Computed values

Calculations on the reaction RuF* → Ru* + F* on Ru(0001) precovered with 9.8 NH per nm² (1.02 nm² cell) with r²SCAN+rVV10//rev-vdW-DF2 (remark: the same calculation in rev-vdW-DF2 missed its lab check on clean surfaces' barriers; the layer rearranges into a higher form than its reference, and a lower one may exist; the barrier may be too high, as the path starts above the reactants' lowest state) yield a reverse barrier referenced to the products adsorbed separately of 0.70 eV.

Calculations on the reaction H2O* + O* → 2 OH* on Si-terminated tetragonal MoSi2(112) precovered with 14.5 O per nm² (1.24 nm² cell) with rev-vdW-DF2 (remark: this method missed its lab check on clean surfaces' barriers; the surface itself rearranges; the layer rearranges into a lower form than its reference; the layer has a lower arrangement that the search missed; may include a further rebuilding of the surface) yield a reverse barrier referenced to the products adsorbed separately of 0.15 eV.

Calculations on CCO(ads) → C2(ads) + O(ads) on Mo(110) at an O precoverage of 10.7 nm⁻² (supercell area of 1.12 nm²) with rev-vdW-DF2 (remark: this method missed its lab check on clean surfaces' barriers; the layer rearranges into a higher form than its reference, and a lower one may exist; the layer has a lower arrangement that the search missed; the barrier may be too high, as the path starts above the reactants' lowest state) yield a reverse barrier referenced to the products adsorbed separately of 2.15 eV.

With RPBE//rev-vdW-DF2, we obtain for the reaction HCl* → Cl* + H* on Ni/Si-terminated NiSi(111) precovered with 3.5 Cl per nm² (supercell area of 1.16 nm²) (remark: the layer rearranges into a higher form than its reference, and a lower one may exist) a reverse barrier referenced to the products adsorbed separately of 1.15 eV.

With RPBE//rev-vdW-DF2, we obtain for CCH2CH2CCCHCHC(a) → CCH2CH2C(a) + CCHCHC(a) on oxygen-precovered iridium (111) at 5.8 O nm⁻² (supercell area of 1.03 nm²) (remark: the barrier may be too high, as the path starts above the reactants' lowest state; the layer rearranges into a higher form than its reference, and a lower one may exist) a reverse barrier referenced to the products adsorbed separately of 1.58 eV and a difference in gas-referenced transition-state energy between the covered and clean surfaces (covered − clean) of 1.74 eV.

Calculations on Si2H6* dissociation to SiH3SiH2* + H* over Cl-precovered (10.3 nm⁻²), Si-terminated C54-TiSi2(111) (supercell area of 1.36 nm²) with rev-vdW-DF2 (remark: this method missed its lab check on clean surfaces' barriers; the surface itself rearranges; the layer rearranges into a lower form than its reference; an adsorbed state may be short-lived; the layer rearranges into a higher form than its reference, and a lower one may exist; the layer has a lower arrangement that the search missed; the barrier may be too high, as the path starts above the reactants' lowest state; counts from the reactant's rearranged layer; the top may be too high, as its layer is in a higher form than the reactant's; may include a further rebuilding of the surface) yield a reverse barrier referenced to the products adsorbed separately of 1.84 eV.

With optB88-vdW//rev-vdW-DF2, we obtain for the reaction Al(N(CH3)3)* → Al* + N(CH3)3* on Rh(111) precovered with 9.9 AlCl per nm² (supercell area of 1.01 nm²) (remark: the same calculation in rev-vdW-DF2 missed its lab check on clean surfaces' barriers; the layer rearranges into a higher form than its reference, and a lower one may exist; the saddle has no imaginary mode on a rigid slab; the surface itself rearranges) a reverse barrier referenced to the products adsorbed separately of 0.88 eV.

With r²SCAN+rVV10//rev-vdW-DF2, we obtain for the reaction SiCl* + H* → HCl* + Si* on Co/Si-terminated CoSi(100) precovered with 16.2 Si per nm² (supercell area of 1.17 nm²) (remark: the same calculation in rev-vdW-DF2 missed its lab check on clean surfaces' barriers; the surface itself rearranges; the layer rearranges into a lower form than its reference; the barrier may be far too high, as the path may not begin at the reactant's lowest pose; the layer is metastable; the slab's lower magnetic state isn't used) a reverse barrier referenced to the products adsorbed separately of 1.16 eV.